DFT results

Compound  Space group  Case  Theory  Remark  Formation energy [eV]
ordered WS0.5Se1.5  P3m1  Se_W⁰ defect (next to 3 S and 3 Se), 24-atom supercell, elemental reference states  rev-vdW-DF2  -  5.19
Sn3Zn2O8  P6_3mc  V_Zn⁰ defect (4-fold site), 26-atom supercell, elemental reference states  PW91  doubtful: it includes the strain energy of another functional's geometry  5.50
GaCsS2-mC16  -  V_S⁰ defect, 32-atom supercell, elemental reference states  MACE-MPA-0 (machine-learned potential)  -  2.42
TaNbN2  Imm2  neutral Nb vacancy, 36-atom cell, from the pure elements  MACE-MPA-0 (machine-learned potential)  -  1.72
SiSe2  Ibam  Se_Si⁰ defect, supercell of 36 atoms, under selenium-rich conditions  BLYP+D3(BJ)  doubtful: it includes the strain energy of another functional's geometry  1.91
wurtzite BeO  -  V_O⁰ defect, supercell of 36 atoms, under beryllium-rich conditions  DFT (LDA)  doubtful: it includes the strain energy of another functional's geometry  2.13
C49 TiSi2  -  V_Ti⁰ defect, supercell of 30 atoms, under titanium-rich conditions  DFT-PBE  doubtful: it includes the strain energy of another functional's geometry  2.64
RuNi3Si8  Pm-3m  V_Si⁰ defect, 24-atom supercell, elemental reference states  DFT-PBEsol  -  2.13
MgSnN2  P-6m2  neutral Sn vacancy, 32-atom cell, from the pure elements  DFT-PBEsol  -  6.87
Al2Ga4P5Sb  P1  V_Ga⁰ defect (site 2 of 4), 24-atom supercell, elemental reference states  DFT-PBEsol  -  3.64
InSc2N3  P-3m1  V_Sc⁰ defect (site 1 of 2), 36-atom supercell, elemental reference states  DFT-PBE  -  8.80
SnTa3  Pm-3n  V_Sn⁰ defect, supercell of 32 atoms, under tin-rich conditions  MACE-MPA-0 (machine-learned potential)  -  3.47
BiSb3Se3Te3  P1  Se_Sb⁰ defect (next to 3 Se and 3 Te), 30-atom supercell, elemental reference states  rev-vdW-DF2  -  1.18
ordered Sb2Se1.5Te1.5  P-1  Te_Sb⁰ defect (next to 4 Se and 2 Te), 30-atom supercell, elemental reference states  PET-OMAD-S (machine-learned potential)  -  0.86
W2TiB6  R-3m  V_W⁰ defect, 36-atom supercell, elemental reference states  DFT-PBE  -  -0.62
2H-MoS2  -  V_S⁰ defect, supercell of 24 atoms, under sulfur-rich conditions  PBE+D3(BJ)  -  3.31
ordered In0.75Al0.25N  P3m1  V_In⁰ defect (site 1 of 3), 32-atom supercell, elemental reference states  PET-OMat-S (machine-learned potential)  -  5.79
ordered CuI0.25Br0.75  P-43m  V_Cu⁰ defect, 32-atom supercell, elemental reference states  DFT-PBEsol  -  -0.74
ZnCuO2  P3m1  Li_i⁰ defect, 36-atom supercell, elemental reference states  SevenNet-0 (machine-learned potential)  -  -1.94
CaI2  Pnnm  neutral H interstitial, 24-atom cell, Ca-rich  DFT-PBEsol  -  2.00
MoTiS4  P-6m2  Mo_Ti⁰ defect, 24-atom supercell, elemental reference states  rev-vdW-DF2  -  1.47
W3NbSe8  P-6m2  V_W⁰ defect (site 2 of 2), 36-atom supercell, elemental reference states  r2SCAN+rVV10  -  5.13
ordered Sc0.25In0.25Ga0.25Al0.25N  P2/m  Sc_In⁰ defect, 32-atom supercell, elemental reference states  DFT-PBEsol  -  -4.60
rutile-type IrO2  -  V_Ir⁰ defect, supercell of 24 atoms, under oxygen-rich conditions  SevenNet-l3i5 (machine-learned potential)  -  0.74
TiZrHfN3  Imm2  V_Hf⁰ defect, 30-atom supercell, elemental reference states  r2SCAN+SOC  doubtful: it includes the strain energy of another functional's geometry  2.19
Zn6SSe5  P1  S_Zn⁰ defect (site 3 of 6), 24-atom supercell, elemental reference states  DFT-PBEsol  -  3.35
WTi  Pm-3m  V_W⁰ defect, supercell of 32 atoms, under tungsten-rich conditions  DFT (r2SCAN)  -  1.61
Si6Ge5Sn  P3m1  V_Si⁰ defect (site 4 of 6), 36-atom supercell, elemental reference states  DFT (r2SCAN)  doubtful  3.15
Ti3C2Si  P63/mmc  neutral C vacancy, 48-atom cell, from the pure elements  DFT-PBEsol  -  2.32
ordered Ge0.125Si0.875  Pm  H_i⁰ defect, supercell of 32 atoms, under germanium-rich conditions  PET-MAD-S 1.6 (machine-learned potential)  -  1.32
TiTaNbC3  P2/m  neutral Ti vacancy, 24-atom cell, from the pure elements  MACE-MPA-0 (machine-learned potential)  -  5.94
CuBaF4  Cmc2_1  V_F⁰ defect (site 1 of 4), 24-atom supercell, elemental reference states  SevenNet-0 (machine-learned potential)  -  2.63